Simulation summary

Compound	Case	Method	Remark	Result
clean tungsten (110) surface	reaction HfCpCl3 → Hf(C5H5)Cl2* + Cl* (HfCpCl3 = trichloro(cyclopentadienyl)hafnium), A = 1.13 nm² per cell	RPBE//r²SCAN+rVV10	not checked against measurements	reaction energy (from the separated reactants to the adsorbed products) -0.89 eV
the reaction Ir(EtCp)(cod)* → Ir(EtCp)* + cod* on Al/Ir-terminated IrAl(110)	cod: 1,5-cyclooctadiene	r²SCAN+rVV10//rev-vdW-DF2	this method puts whole depositions too far uphill	reaction energy (each species adsorbed separately) -2.14 eV
the reaction Ru(acac)* + H* → Ru* + Hacac* on Ru(0001)	Hacac: acetylacetone (enol), acac: acetylacetonate	rev-vdW-DF2	this method puts whole depositions too far uphill	reaction energy (each species adsorbed separately) 0.36 eV
a-SiO2 with a surface OH coverage of 4.1 per nm²	reaction [C5H13O2Si]* + Ru(chd)(CO)3 → [C5H13O2Si]Ru(chd)(CO)2* + CO (Ru(chd)(CO)3 = tricarbonyl(1,3-cyclohexadiene)ruthenium) at a full inhibitor layer of trimethoxy(propyl)silane (bound by Si(nPr)(OMe)3 + H* → SiC5H13O2* + CH4O; 2.8 per nm²), less one molecule per cell,, A = 1.45 nm² per cell	HSE06-D3(BJ)//r²SCAN+rVV10	not checked against measurements; one patch of a glass that a learned potential made; the slab has a lower form	reaction energy (from the separated reactants to the adsorbed products) 0.80 eV